Computed values

ScCuSi in P21/m was studied in r2SCAN, where its absorption of a small sphere in water (400 to 700 nm) equals 13 μm²/μm³ and its absorption of a small sphere in water (700 to 1350 nm) equals 4.0 μm²/μm³.